An oxygen self-interstitial neighboring hafnium-site titanium in HfO2 (Pca2_1) (charge +1, spin 1/2, about C1 symmetry, nucleus: O with 3 Hf at 2.06 to 2.14 Å, 2.59 Å from the atom with the most spin) was studied in PBEsol on HSE06 geometries (remark: this charge is never the stable one; the electron may be partly the host's own), where its isotropic ¹⁷O hyperfine coupling a equals -4.87 MHz, its axial ¹⁷O hyperfine coupling b (A∥ = a + 2b) equals -5.19 MHz, its quadrupole coupling eQVzz/h of ¹⁷O equals 2.03 MHz and its net spin on the atom (in its Voronoi cell) equals 0.032 electrons. Within HSE06 hybrid DFT, aluminum-site zinc neighboring aluminum-site carbon in α-Al2O3 (charge -1, spin 1/2, about C1 symmetry, nucleus: O with 1 C at 1.40 Å and 3 Al at 1.97 to 2.12 Å, 1.4 Å from the atom with the most spin) is found to have an isotropic ¹⁷O hyperfine coupling a of -16.4 MHz, an axial ¹⁷O hyperfine coupling b (A∥ = a + 2b) of -12.4 MHz, a quadrupole coupling eQVzz/h of ¹⁷O of -8.64 MHz, a field-gradient asymmetry η of 0.26, a net spin on the atom (in its Voronoi cell) of 0.061 electrons and a net s spin on the atom (in its PAW sphere) of 0.002 electrons. Within HSE06 hybrid DFT, Al on Zr's site next to C on O's site in monoclinic ZrO2 (P21/c) (charge 0, spin 1/2, on the O site with 3 Zr at a mean 2.09 Å, about C1 symmetry, nucleus: O with 3 Zr at 2.10 to 2.19 Å, 2.76 Å from the atom with the most spin) (remark: this charge is never the stable one) is found to have an isotropic ¹⁷O hyperfine coupling a of -13.9 MHz, an axial ¹⁷O hyperfine coupling b (A∥ = a + 2b) of -5.33 MHz, a quadrupole coupling eQVzz/h of ¹⁷O of 0.69 MHz, a field-gradient asymmetry η of 0.62, a net spin on the atom (in its Voronoi cell) of 0.035 electrons and a net s spin on the atom (in its PAW sphere) of 0.002 electrons.